Simulation summary

Task: estimate the BEEF-vdW result for Zr3GeO8 (space group Pmmm, #47).
Answer: orientationally averaged effective hole mass (harmonic average) 2.251 m_e, G_Hill 90.97 GPa, modulus of elasticity (Hill average) 234.8 GPa, polycrystalline Poisson's ratio ν (Hill average) 0.290 and polycrystalline longitudinal sound velocity 7.639 km s⁻¹

Q: What does MS-PBEl give for ZnTiF6 (space group Fm-3m) (remark: doubtful)?
A: The orientationally averaged effective hole mass (harmonic average) is 1.238 m_e.

Task: estimate the DFT-LDA result for BaBi2Te4 (space group R-3m, #166).
Answer: orientationally averaged effective hole mass (harmonic average) 0.161 m_e, G_Hill 22.58 GPa, modulus of elasticity (Hill average) 57.50 GPa, c11 72.89 GPa and c12 20.43 GPa

Q: What does DFT (PBEsol) give for MgPdF6 (space group Fm-3m, #225) (remark: doubtful)?
A: The orientationally averaged effective hole mass (harmonic average) is 3.147 m_e.

Task: estimate the DFT (PBEsol) result for CsYTeSe (space group R3m) (remark: doubtful).
Answer: orientationally averaged effective hole mass (harmonic average) 0.430 m_e

Task: estimate the rVV10 result for Al2TeSBr2 (space group P-1, #2).
Answer: orientationally averaged effective hole mass (harmonic average) 0.812 m_e, G_Hill 8.54 GPa, modulus of elasticity (Hill average) 21.93 GPa, ω_max(Γ) of the simulation cell 458.1 cm-1 and polycrystalline Poisson's ratio ν (Hill average) 0.284

Task: estimate the r2SCAN meta-GGA result for HgAsAlSeTe3 (space group P1) (remark: doubtful).
Answer: orientationally averaged effective hole mass (harmonic average) 0.806 m_e

Q: What does AK13 give for CsIrO2 (space group P-3m1, #164) (remark: doubtful)?
A: The orientationally averaged effective hole mass (harmonic average) is 1.647 m_e.

Q: What does r²SCAN+D3(BJ)-ATM give for ZrS2Br2 (space group C2/m, #12)?
A: The orientationally averaged effective hole mass (harmonic average) is 2.625 m_e.

Task: estimate the DFT (PBEsol) result for K2SrSnS4 (space group I-42m, #121).
Answer: orientationally averaged effective hole mass (harmonic average) 1.492 m_e, c11 51.08 GPa, c12 2.38 GPa, c13 10.38 GPa and c33 80.13 GPa

Q: What does TASK give for Cs2HgClBr3 (space group Immm, #71)?
A: The orientationally averaged effective hole mass (harmonic average) is 0.758 m_e.

Task: estimate the r²SCAN+D3(BJ) result for Sb2S2Se (space group R-3m) (remark: doubtful).
Answer: orientationally averaged effective hole mass (harmonic average) 0.846 m_e

Task: estimate the DFT-LDA result for BaTa2O6 (space group C2/m, #12).
Answer: orientationally averaged effective hole mass (harmonic average) 1.152 m_e

Q: What does DFT (PBEsol) give for RbMgAuSe2 (space group P2/c) (remark: doubtful: it relaxed to a cell whose proportions differ from the given one's by over 8%)?
A: The orientationally averaged effective hole mass (harmonic average) is 0.544 m_e, the G_Hill is 7.38 GPa, the modulus of elasticity (Hill average) is 19.92 GPa, the polycrystalline Poisson's ratio ν (Hill average) is 0.350 and the polycrystalline longitudinal sound velocity is 2.383 km s⁻¹.

Q: What does DFT (PBEsol) give for RbSr2TlI6 (space group R3)?
A: The orientationally averaged effective hole mass (harmonic average) is 1.885 m_e, the G_Hill is 4.01 GPa, the modulus of elasticity (Hill average) is 11.06 GPa, the c11 is 22.20 GPa, the c12 is 15.20 GPa and the c13 is 12.60 GPa.

Q: What does r²SCAN+D3(BJ)-ATM give for ZnSiSb2 (space group I-42d)?
A: The orientationally averaged effective hole mass (harmonic average) is 0.131 m_e.